DFT results

Task: estimate the DFT-PBE result for the barium hafnium zirconium oxide Ba₂HfZrO₆ (Fm3̄m).
Answer: net magnetic moment μ 0.00 μ_B/atom

Task: estimate the DFT-r2SCAN result for intermetallic NdMg₅Pt₃ (Amm2).
Answer: ρ 7.96 g/cm^3, decomposition energy ΔEd (compound minus competing phases) 29 meV atom⁻¹ and total density of states (TDOS) at EF 0.43 per eV per atom

Q: What does DFT-r2SCAN give for the iron tungsten nitride FeWN₂ (P6₃/mmc)?
A: The ρ is 11.32 g/cm^3, the decomposition energy ΔEd (compound minus competing phases) is -10 meV atom⁻¹, the atomization energy per atom is 5.96 eV atom⁻¹ and the total density of states (TDOS) at EF is 0.33 per eV per atom.

Q: What does DFT-HSE06 give for the lithium aluminum sulfide Li₃AlS₃ (P2₁)?
A: The calculated smallest valence-to-conduction band separation at the same k-point is 5.12 eV.